Computed values

- amorphous SiO2 with 4.1 OH/nm², reaction O-H* + Si2Cl6 → O-Si(SiCl3)Cl2* + HCl, 1.45 nm² supercell, gas pressure 10 Pa: transition-state theory on HSE06-D3(BJ)//r²SCAN+rVV10 (remark: r2SCAN+rVV10 missed its lab check on sticking probabilities; one patch of a glass that a learned potential made; the saddle may be that of another motion; the slab has a lower form) E_a(from adsorbed state, 250 °C) in the Arrhenius rate law 0.89 eV, log10 k_fwd (k_fwd in s⁻¹, adsorbed reactant) at 250 °C 2.8, log k_b (base 10, backward reaction, s⁻¹) at 250 °C 0.9, log10 of the reactive uptake coefficient at 250 °C -5.9